Calculated properties

When a (100)-oriented surface of sulvanite-type Cu3TaSe4 is calculated with r²SCAN, the ionization potential is 4.68 eV.

We ran r2SCAN+rVV10 on a (30-1)-oriented surface of LaY3S6 in P21/m, no. 11 and found that its ionization potential is 6.25 eV.

We ran r²SCAN on the (11-20) surface of CdGa4As4S in R3m and found that its ionization potential is 5.34 eV.

When the (11-20) surface of CdAlBiTe in R3m is calculated with r²SCAN, the ionization potential is 4.95 eV.

We ran r2SCAN+rVV10 on a (011)-oriented surface of PbAl2S4 in Cccm, no. 66 and found that its ionization potential is 6.86 eV.

We ran r2SCAN+rVV10 on a (100)-oriented surface of defect chalcopyrite CdAl2S4 and found that its ionization potential is 6.65 eV.

We ran r²SCAN on a (131)-oriented surface of Ca5P8 in C2/m, no. 12 and found that its ionization potential is 4.37 eV.

We ran r²SCAN on a (10-10)-oriented surface of hexagonal La(OH)3 and found that its ionization potential is 5.89 eV.

We ran r²SCAN on a (001)-oriented surface of Er2O2Te in I4/mmm, no. 139 (remark: 4f levels left out) and found that its ionization potential is 6.10 eV.

When a (116)-oriented surface of CsCuCdS2 in I-4m2, no. 119 is calculated with r²SCAN, the ionization potential is 4.23 eV.

We ran r²SCAN on a (210)-oriented surface of MgCd4S5 in I-4, no. 82 and found that its ionization potential is 6.33 eV.

When a (110)-oriented surface of LiAlSnSe4 in I-4, no. 82 is calculated with r2SCAN+rVV10, the ionization potential is 5.80 eV.

We ran r²SCAN on a (102)-oriented surface of Cu2BeSiTe4 in I-42m, no. 121 and found that its ionization potential is 5.04 eV.

When the (0001) surface of α-CoI2 in P-3m1 is calculated with r2SCAN+rVV10, the ionization potential is 6.00 eV.

We ran r2SCAN+rVV10 on a (001)-oriented surface of Sn3WO6 in C2/c, no. 15 and found that its ionization potential is 6.11 eV.

We ran r²SCAN on a (102)-oriented surface of Mg2CdZnO4 in I-42m, no. 121 and found that its ionization potential is 5.69 eV.

When a (100)-oriented surface of IrSbSe4 in C2/m, no. 12 is calculated with r2SCAN+rVV10, the ionization potential is 5.61 eV.

When a (010)-oriented surface of MgAl2GeN4 in Pmn21, no. 31 is calculated with r²SCAN, the ionization potential is 4.91 eV.

When a (010)-oriented surface of RbCu2TaSe4 in Ama2, no. 40 is calculated with r2SCAN+rVV10, the ionization potential is 4.38 eV.

When the (010) surface of Zn2TeS in Cm is calculated with r2SCAN+rVV10, the ionization potential is 5.78 eV.

When a (20-1)-oriented surface of Sr2Bi2O2Se3 in C2/m, no. 12 is calculated with r2SCAN+rVV10, the ionization potential is 5.18 eV.

We ran r2SCAN+rVV10 on a (102)-oriented surface of Ag2ZnSiTe4 in I-42m, no. 121 and found that its ionization potential is 5.30 eV.

When a (121)-oriented surface of PrInO3 in Pnma, no. 62 is calculated with r²SCAN (remark: 4f levels left out), the ionization potential is 6.05 eV.

We ran r²SCAN on a (11-20)-oriented surface of Mg2SeS in R3m, no. 160 and found that its ionization potential is 6.43 eV.